| compound | symmetry | system | functional | quadrupole coupling eQVzz/h of ⁷³Ge [MHz] | net spin on the atom (in its Voronoi cell) [electrons] |
|---|---|---|---|---|---|
| rutile GeO2 | P4_2/mnm, #136 | Ge-site Au (AuGe), charge 0, spin 1/2, about C2h symmetry, nucleus: Ge with 6 O at 1.86 to 1.91 Å, 3.47 Å from the atom with the most spin, mean of 4 alike | DD-PBE0 on HSE06 geometries | 19.6 | 0.001 |